[transition-state theory on optB88-vdW//r2SCAN+rVV10] pristine W(110), reaction C4H11OSi* → CH3* + C3H8OSi* at a full inhibitor layer of methoxytrimethylsilane (bound by SiMe3(OMe) → SiC4H11O* + ½ H2; 2.7 per nm²), slab cell with a surface area of 1.48 nm² (remark: r2SCAN+rVV10 missed its lab check on layers' densities and losses; a product that is written as adsorbed lies loose; other bonds change too; some of the layer's molecules broke further as it was packed; the products may lie far above their lowest places): base-10 logarithm of the reverse rate coefficient in s⁻¹ at 250 °C = 6.5